## gas-phase dissociation BH2(SiMe3)⁺ (rearranged) → BH2 + SiMe3⁺
ωB97M-V//ωB97X-D3(BJ) results
remark: not checked against measurements
D(0 K): 1.58 eV

## unimolecular decomposition Ga(O)H⁻ → H⁻ + GaO in vacuum
ωB97M-V//ωB97X-D3(BJ) results
remark: not checked against measurements
D(0 K): 2.91 eV

## the gas-phase dissociation Mo(OH)3⁻ → Mo(OH)2⁻ + OH
ωB97M-V//ωB97X-D3(BJ) results
remark: not checked against measurements
D(0 K): 4.34 eV

## gas-phase fragmentation [Pt(C₂H₄)(CO)₃]⁻ (weakly associated fragments) → [Pt(CO)₃]⁻ + C₂H₄
ωB97M-V//ωB97X-D3(BJ) results
remark: not checked against measurements
D(0 K): 0.13 eV